{"formula": "MoN₂", "sg": "P-6m2, hexagonal", "xc": "r²SCAN", "valence-band hole effective mass within the ab plane [m_0]": 0.53, "hole eff. mass (c direction) [m_0]": 0.32}
{"formula": "BaClMnO₂", "sg": "Cmcm, orthorhombic", "xc": "r2SCAN+U", "hole eff. mass (c direction) [m_0]": 1.9, "m*h,a [m_0]": 10}
{"formula": "Li6MnFe2O6", "sg": "C2/m", "xc": "r2SCAN+U", "mh* along b [m_0]": 3.2}
{"formula": "CsF₅Hg₂", "sg": "Immm, orthorhombic", "xc": "r²SCAN", "hole eff. mass (c direction) [m_0]": 1.9, "mh* along b [m_0]": 8.2, "m*h,a [m_0]": 9.5}
{"formula": "C21H19N3O4", "sg": "P1", "xc": "r2SCAN+rVV10", "hole mass along an axis tilted 5° from [110] [m_0]": 6.6, "hole mass along an axis tilted 22° from [1−10] [m_0]": 10}
{"formula": "BiCl₈KMn₂", "sg": "P-1, triclinic", "xc": "r2SCAN+U+rVV10", "hole mass along an axis tilted 20° from [1−11] [m_0]": 3.6, "hole mass along an axis tilted 18° from [110] [m_0]": 6.0, "hole mass along an axis tilted 6° from [10−1] [m_0]": 6.9}
{"formula": "Al₄Na₁₄O₁₃", "sg": "P2₁/c, monoclinic", "xc": "r²SCAN", "effective mass of holes at 2° to the ab-plane normal [m_0]": 5.6, "hole mass 2° off the a-axis [m_0]": 22}
{"formula": "NaCaAlF6·H2O", "sg": "P21/c", "xc": "r²SCAN", "mh* along b [m_0]": 15, "effective mass of holes at 12° to the ab-plane normal [m_0]": 17}